First-principles data

With r2SCAN+rVV10, we obtain for the etch step (*O)3SiH + HCl(g) → (*O)2SiHCl + *OH (HCl breaking the Si-O back bond) on α-cristobalite SiO2(101) with 4.9 Si-H per nm² (cell area 1.63 nm²) a change in the cell's outward dipole (with the products adsorbed, from the surface before the step) of 0.02 e Å.
Calculations on the etch step (*Si)3SiF + HCl(g) → (*Si)2SiClF + *SiH (HCl breaking the Si-Si back bond) on F-Si(111) surface with each top Si atom singly terminated (cell area 1.15 nm²) with r2SCAN+rVV10 yield a change in the cell's outward dipole (at the transition state, from the surface before the step) of 0.18 e Å, a Hirshfeld charge of the reacting Cl atom (at the transition state) of 0.08 e, a Hirshfeld charge of the reacting H atom (at the transition state) of 0.02 e and a change in the cell's outward dipole (with the products adsorbed, from the surface before the step) of 0.05 e Å.